Calculated properties

cubic Zn3Al2Sn3As8 in #217 | a learned potential, on slabs that it relaxed and DFT didn't | mean surface energy of the equilibrium shape, from slabs that a learned potential relaxed and DFT didn't: 0.87 J/m² | share of the equilibrium shape on its main form of face, from slabs that a learned potential relaxed and DFT didn't: 83 % | flatness of the equilibrium shape, from slabs that a learned potential relaxed and DFT didn't: 1 | elongation of the equilibrium shape, from slabs that a learned potential relaxed and DFT didn't: 1 | sphericity of the equilibrium shape, from slabs that a learned potential relaxed and DFT didn't: 0.96
monoclinic AlTiO3 in #5 | r2SCAN+U | density: 3.79 g/cm³
trigonal Ba24HgHf5O36 in #147 | r2SCAN0 | volume: 18.1 Å³ per atom
rhombohedral Sr5Bi2Te2 in #146 | HSE06 | calculated band gap: 1.62 eV
tetragonal Ba3Sc2O6 in #139 | r2SCAN | electronic permittivity by r2SCAN: 3.99
monoclinic PbSi2O5 in #14 | HSE06 | volume: 14.4 Å³ per atom
tetragonal SnGe25Si14 in #81 | r2SCAN | volume: 22.0 Å³ per atom
TlIn4Al5F30 in P-1 | r2SCAN+rVV10 | net moment: 0.00 μB per atom
triclinic CuSi5(P2O7)6 in #2 | HSE06 | calculated band gap: 0.75 eV
orthorhombic Ba2Ca3C3P2 in #62 | r2SCAN | density: 3.62 g/cm³ | energy above competing phases: 43 meV/atom | cohesive energy: 4.74 eV/atom
orthorhombic TlCuO2 in #63 | r2SCAN+rVV10 | density: 7.72 g/cm³ | energy above competing phases: 116 meV/atom | cohesive energy: 3.73 eV/atom
tetragonal Ni12In2AlTe2 in #107 | r2SCAN | density: 8.78 g/cm³ | energy above competing phases: 56 meV/atom | cohesive energy: 4.21 eV/atom | states at Fermi level: 0.56 per eV per atom